Simulation summary

Task: estimate the hybrid DFT (HSE06) result for the ordered Cd0.5Zn0.5S(010) surface (space group Pmc21) (20.6 Å slab).
Answer: ionization potential (IP) 6.48 eV

Q: What does DFT (r2SCAN) give for the (100) facet of BiInO3 (bismuth indium oxide) (space group Pna21) (8.9 Å slab)?
A: The ionization potential (IP) is 6.23 eV.

Q: What does DFT (r2SCAN) give for the AsGa2In2N3(11-20) surface (space group P3m1) (5.3 Å slab)?
A: The ionization potential (IP) is 5.27 eV.

Q: What does r2SCAN+D3(BJ) give for a sheet of InGaSe2 (space group Pmma) (2 layers)?
A: The ionization potential (IP) is 5.79 eV.

Q: What does HSE06+D3 give for an atomically thin sheet of AsSb3Se6 (space group P21/m) (2 monolayers)?
A: The ionization potential (IP) is 5.23 eV.

Task: estimate the DFT (r2SCAN) result for the (11-20) facet of CsLiHgF6 (cesium lithium mercury fluoride) (space group P312) (5.5 Å slab) (remark: doubtful: the cells may differ in a second way, such as a distortion that only some of them made, so their differences needn't come from the stated change).
Answer: ionization potential (IP) 7.86 eV

Q: What does DFT (r2SCAN) give for the (001) surface of Ge2Si3 (space group C2/c) (9.3 Å film, hydrogen-capped)?
A: The ionization potential (IP) is 4.96 eV.

Task: estimate the DFT (r2SCAN) result for the Al2Cs2P2S(010) surface (space group C2/m) (4.0 Å slab).
Answer: ionization potential (IP) 3.43 eV

Task: estimate the hybrid DFT (HSE06) result for the AsMgPSi(010) surface (space group Cc) (4.1 Å slab).
Answer: ionization potential (IP) 5.95 eV

Task: estimate the HSE06+D3(BJ) result for an atomically thin sheet of AsP3 (space group Cm) (1-layer) (remark: doubtful).
Answer: ionization potential (IP) 6.59 eV

Q: What does hybrid DFT (HSE06) give for the (001) facet of GaS (gallium sulfide) (space group Pnnm) (10.9 Å slab)?
A: The ionization potential (IP) is 5.84 eV.
Experiment gives GaS (P63/mmc) an ionisation energy of 6.5 eV.

Q: What does DFT-PBEsol give for the Bi2Ge2Se5(010) surface (space group Cm) (8.6 Å slab)?
A: The ionization potential (IP) is 4.56 eV.